Simulation summary

Calculations on the band of the torsion of OH bonded to Si (one mode per cell) at the reacting site before the step Hf-O-H* + SiMe3(NMe2) → Hf-O-SiMe3* + HNMe2 (earlier: HfCl4 binds at O-H and loses Cl as HCl, then H2O replaces the grafted group's Cl with OH, releasing HCl (three times)) on α-cristobalite SiO2(101) with 4.9 single silanols per nm² (1.6 nm² cell) with rev-vdW-DF2 (remark: not checked against measurements) yield an infrared intensity (per cell, field normal to the surface) of 22 km/mol. Calculations on the band of the symmetric C-H stretch of CH2 bonded to C and Zn (one mode per cell) at the reacting site after the step ZnEt2 → ZnEt* + Et* on bare (0001)-oriented Ru (cell covering 1.0 square nanometres) with r2SCAN+rVV10 (remark: not checked against measurements; the product may have lower forms) yield an infrared intensity (per cell, field normal to the surface) of 8.1 km/mol. With r2SCAN+rVV10, we obtain for the band of the symmetric Mo-O stretch of O bonded to Mo (one mode per cell) at the reacting site after the step O-H* + MoO2Cl2 → O-MoO2Cl* + HCl on Si(111)–OH at 100% coverage of the Si atop sites (cell covering 1.2 square nanometres) (remark: not checked against measurements; an idealized termination; the product may have lower forms) an infrared intensity (per cell, field normal to the surface) of 0.0 km/mol. With r2SCAN+rVV10, we obtain for the band of the scissor of NH2 bonded to Si (mixed with the scissor of NH2 bonded to Hf; scissor of NH2 bonded to Hf and Si; 4 modes per cell) at the reacting site after the step N-HfCl(NH2)2* + NH3 → N-Hf(NH2)3* + HCl (earlier: HfCl4 binds at N-H and loses Cl as HCl, then NH3 replaces the grafted group's Cl with NH2, releasing HCl (twice)) on NH₂/NH-terminated β-Si₃N₄(0001) (6.0 NH₂ nm⁻², 6.0 NH nm⁻²) (cell covering 1.5 square nanometres) (remark: not checked against measurements; the product may have lower forms) an infrared intensity (per cell, field normal to the surface) of 100 km/mol. With rev-vdW-DF2, we obtain for the band of the twist of NH2 bonded to two Hf (mixed with the wag of NH2 bonded to two Hf; one mode per cell) at the reacting site after the step N-H* + HfCl4 → N-HfCl3* + HCl on aminated monoclinic-phase HfO₂(001) surface with 3.8 nm⁻² bridging NH₂ plus 3.8 nm⁻² bridging OH (cell covering 1.1 square nanometres) (remark: not checked against measurements; the product may have lower forms) an infrared intensity (per cell, field normal to the surface) of 1.6 km/mol. Calculations on the band of the rock of CH3 bonded to N (the 2nd highest in wavenumber of 3 such; 3 modes per cell) at the reacting site after the step Si-H* + Hf(NMe2)4 → Si-Hf(NMe2)3* + HNMe2 on H-passivated Si₀.₅Ge₀.₅(100)-2×1 surface with one H atom per dimer atom (cell covering 1.2 square nanometres) with GGA-PBEsol (remark: not checked against measurements; one random arrangement of the alloy; the product may have lower forms) yield an infrared intensity (per cell, field normal to the surface) of 4.8 km/mol. With r2SCAN+rVV10, we obtain for the band of the wag of CH2 bonded to C and Rh (mixed with the rock of CH3 bonded to C; one mode per cell) at the reacting site after the step ZnEt2 → ZnEt* + Et* on bare (111)-oriented Rh (cell covering 1.0 square nanometres) (remark: not checked against measurements; the product may have lower forms) an infrared intensity (per cell, field normal to the surface) of 1.3 km/mol. With rev-vdW-DF2, we obtain for the band of the rock of CH3 bonded to C (mixed with the wag of CH2 bonded to C and Zn; the 2nd highest in wavenumber of 5 such; one mode per cell) at the reacting site after the step ZnEt2 → ZnEt* + Et* on bare Mo(110) (1.1 nm² cell) (remark: not checked against measurements; the product may have lower forms) an infrared intensity (per cell, field normal to the surface) of 29 km/mol.